Simulation summary

Task: estimate the RPBE ΔSCF on r2SCAN+rVV10 geometries result for a surface Ru atom (bonded to H, O and 9 Ru; 1.1 Å below the adsorbate-free surface's top heavy atom; one of 3 alike) beside reacted SiHMe3 (split into C3H9Si (on O) and H (on Ru)) on O-precovered Ru(0001) (0.25 ML, hcp sites, 2×2) (coverage 0.99 per nm²) (remark: its lab check passed, but had no case like this; other products may be lower).
Answer: ruthenium 3d5/2 electron binding energy below the Fermi level after calibration against a single experimental peak 280.05 eV and Ru 3d5/2 binding energy shift relative to the substrate peak 0.06 eV